Computed values

Calculations on Ca₂AgGa₂ in P4/mbm, No. 127 with r2SCAN meta-GGA yield a principal component of the electric field gradient at the gallium site of -4.91 ×10²¹ V/m², an asymmetry parameter η of the Ga EFG tensor of 0.91, a size of the Ga NMR quadrupolar coupling CQ of 20.3 MHz and a highest ν_NQR(Ga) of 11.5 MHz.

Calculations on Li₂Fe₃PtO₈ in R3̄m, No. 166 with r²SCAN+U yield a C_abs/V of a small sphere in water (400–700 nm) of 5.3 μm²/μm³ and a C_abs/V of a small sphere in water (700–1350 nm) of 4.1 μm²/μm³.

With r²SCAN+rVV10, we obtain for C3H7ClN6 in C2/m a conduction-band effective mass at 19° from the c axis of 2.6 m_e, a mn* at 19° to the bc-plane normal of 4.6 m_e and an electron effective mass me* along the b direction of 5.5 m_e.

With r²SCAN+rVV10, we obtain for PbCu₂(AsO₄)(OH)₃·2H₂O in P2₁/c, No. 14 a calculated direct gap Eg^dir of 1.76 eV and a calculated Eg (with SOC) of 1.74 eV.

With r2SCAN meta-GGA, we obtain for Ba₃Ca₁₂Mg in P4/mmm, No. 123 a mean Bader effective charge QB of Ba of 0.62 e, a mean Bader effective charge QB of Ca of 0.10 e and a mean Bader effective charge QB of Mg of -3.10 e.

Calculations on Ti₅SnSb₂ in I4/mcm, No. 140 with r2SCAN meta-GGA yield a per-atom electron population of the occupied Sb(5s) states of 1.5, a barycentre of the filled part of the Sb 5s band referenced to the Fermi energy of -10.47 eV, a per-atom electron population of the occupied Sb(5p) states of 3.8 and a barycentre of the filled part of the Sb 5p band referenced to the Fermi energy of -3.87 eV.

Calculations on AgAsSe2 in R-3 with r²SCAN+rVV10 yield a mean Bader effective charge QB of Ag of 0.36 e, a mean Bader effective charge QB of As of 0.50 e and a mean Bader effective charge QB of Se of -0.43 e.

Calculations on SrNbSi₂O₇ in C2, No. 5 with HSE06 hybrid DFT yield a calculated direct gap Eg^dir of 2.39 eV.